At the optB88-vdW//r2SCAN+rVV10 level, the reaction Si-H* + Ru(EtCp)2 → Si-Ru(EtCp)* + EtCpH (Ru(EtCp)2 = bis(ethylcyclopentadienyl)ruthenium) at a full inhibitor layer of (dimethylamino)trimethylsilane (bound by SiMe3(NMe2) + H* → SiC3H9* + C2H7N; 3.4 per nm²) on OH/H-terminated Si(100)-(2×1) (one of each per dimer, all OH on the same side of the dimer row) (1.18 nm² supercell) (remark: not checked against measurements; crowded by its periodic images; from a constrained structure, not a true saddle) shows an ETS − EIS, with the adsorbed state as initial state (IS) of 7.80 eV. At the optB88-vdW//rev-vdW-DF2 level, the reaction CoH(PF3)4(g) + 2 SiH2I2(g) → CoSi(s) + SiI4(g) + 4 PF3(g) + 5/2 H2(g) (remark: this method missed its lab check, putting depositions too far uphill) shows a ΔE_elec of reaction of 0.88 eV, a ΔG_rxn (200 °C, each gas at 1 bar) of -2.37 eV, a ΔG_rxn (300 °C, each gas at 1 bar) of -2.98 eV and a ΔG_rxn (400 °C, each gas at 1 bar) of -3.57 eV. According to r2SCAN-D4/SMD//B3LYP-D4, the aqueous oxidation of the Si-H bond of Si(OSiH3)2(SiH3)-H (a cluster model of silicon's native oxide) by peracetic acid (3 extra explicit H2O, [etchant] = 1 M, multistep oxidation pathway) (remark: this method missed its lab check) has a G_rel of the reactant complex (RC) at 25 °C, with the infinitely separated reactants set to zero of 27.3 kJ mol⁻¹, a Gibbs energy change at 25 °C on going from the separated reactants to transition state 1 (Si-O formation accompanied by 2 H transfers) of 56.0 kJ mol⁻¹, a Gibbs free energy of the intermediate (adduct) relative to the separated reactants at 25 °C of 53.4 kJ mol⁻¹, a TS2 free energy relative to the sum of the isolated reactants (H-O forms as Si-H and O-O break with H transfer, T = 25 °C) of 55.5 kJ mol⁻¹ and a ΔG of the product complex vs. separated reactants (25 °C) of -431.6 kJ mol⁻¹. According to transition-state theory on optB88-vdW//r2SCAN+rVV10, the reaction O-H* + MoO2Cl2 → O-MoO2Cl* + HCl at a full inhibitor layer of benzotriazole (bound by benzotriazole + OH* → C6H4N3* + H2O; 2.1 per nm²), less one molecule per cell, on amorphous SiO2 with 4.1 OH per nm² (1.45 nm² cell, gas at 10 Pa) (remark: not checked against measurements; one patch of a glass that a learned potential made; the reference layer relaxed to a lower form; the slab has a lower form; with estimated vibrations) has a log10(net TOF / s⁻¹) at 250 °C, without competing reactions of -1.8, a log10(net TOF / s⁻¹) at 400 °C, without competing reactions of -1.5 and a log10(net TOF / s⁻¹) at 550 °C, without competing reactions of -1.3. According to HISS + transition-state theory with a kT/h prefactor, an As DB (AsGaIn back-bonded) near Al₂O₃/In₀.₅Ga₀.₅As(001) with As termination (1.4 Å into the In0.5Ga0.5As from interface 2, the lower As-terminated (001) face of In0.5Ga0.5As against Al2O3, total charge -1, reaction: As-H + H in a bond of the channel → bare As + H2) (remark: one path at one site in one model; the bonds that change differ from those named; not checked against measurements) has a base-10 logarithm of the zero-point-corrected forward rate in s⁻¹ at 125 °C of -5.7, a base-10 logarithm of the zero-point-corrected forward rate in s⁻¹ at 400 °C of 2.1, a log10 of the ZPE-corrected reverse rate constant in s⁻¹ at 125 °C of -3.8 and a log10 of the ZPE-corrected reverse rate constant in s⁻¹ at 400 °C of 3.2. At the GGA-PBEsol level, Ti-doped polar orthorhombic HfO₂ (Pca2₁) with Ti on 3.12% of cation sites (fully relaxed (zero stress), one Hf₃₁TiO₆₄ SQS realization, single ferroelectric domain, Voigt axes 1 ∥ long lattice vector and 3 ∥ P counted from fluorite) (remark: not checked against measurements) shows an elastic constant C44 of 90 GPa, an elastic constant C55 of 90 GPa and an elastic constant C66 of 132 GPa. According to HSE06//r2SCAN+rVV10, the reaction HCl(g) → HCl(surface, split or whole) on m-HfO₂(1̄11), initially bare, θ(HCl) = 10.7 nm⁻² (1.31 nm² surface cell) (remark: not checked against measurements; a rebuilt layer, which a real surface needn't reach) has an integral reaction energy at this coverage, averaged from zero coverage of -0.85 eV and an avg. reaction energy, initial coverage 6.9 nm⁻², final coverage as stated of -0.24 eV. At the HSE06 hybrid DFT level, H_O in a-GaZnO (Ga:Zn = 5:1) (average of 5 sites, each surrounded by 2 Ga + 1 Zn) (remark: a learned potential made the glass; not checked against measurements; the RPA puts such levels lower in energy) shows a charge-state transition level (−1/+1) under the CBM of -0.16 eV and a (+1/-1) charge transition level below the conduction band minimum, after any downhill hop in each charge state of -0.23 eV. According to RPBE on r2SCAN+rVV10 geometries, single V atom on free-standing ML 1H-MoSe₂ with one empty Se column (remark: the same calculation in r2SCAN+rVV10 missed its lab check) has a maximum binding energy over all sites, relative to the free atom (positive = bound) of 3.37 eV, a saddle-point energy for passing through, measured from the free-atom limit of -1.78 eV, an energy of the lowest-energy site referenced to the adatom on the pristine sheet of -1.81 eV and an energy relative to an adatom on the pristine sheet at the transition state for passing through of -0.23 eV. At the r2SCAN meta-GGA level, an In atom (neighbours O at 2.07, 2.10, 2.14 and 2.22 Å; nearest metal Zn at 3.23 Å; 2.11 Å from the defect) at an O vacancy (charge +1; the missing O was bonded to 2 In and 1 Ga; nearest metals Ga at 1.7 Å, In at 2.1 Å, In at 2.4 Å, Ga at 3.4 Å and Zn at 3.5 Å) in amorphous oxide with a metal composition of In:Ga:Zn = 3:1:2 (remark: a learned potential made the glass; this form is never the stable one in HSE06) shows a spin-up minus spin-down s-electron count in the atomic PAW sphere of 0.028 electrons, a p-orbital spin population in the atom's PAW sphere of 0.020 electrons and an on-site d spin population (PAW sphere) of 0.006 electrons. At the HSE06 on r2SCAN geometries level, an In atom (bonded to 6 O; 3.58 Å from the defect) at an O vacancy (charge 0; the missing O was bonded to 2 In, 1 Ga and 1 Zn; nearest metals Ga at 1.8 Å, In at 2.1 Å, In at 2.1 Å, Zn at 2.5 Å and Ga at 3.5 Å) in amorphous oxide with a metal composition of In:Ga:Zn = 5:1:3 (remark: such values missed their lab check, which had only other elements; a learned potential made the glass; the sign means little, as η is near 1) shows a nuclear quadrupole interaction constant C_Q(¹¹⁵In) of -77 MHz. According to RPBE//r2SCAN+rVV10, the etch step *RuO + *Cl → RuOCl(g) (the Ru is an adatom, and takes Cl from the terrace) on Ru(0001) with 6.0×10¹⁴ Cl/cm² on its terrace (1.01 nm² surface cell) (remark: not checked against measurements; a structure isn't fully relaxed) has a reaction energy with the product kept adsorbed in its lowest-energy geometry found of -0.63 eV.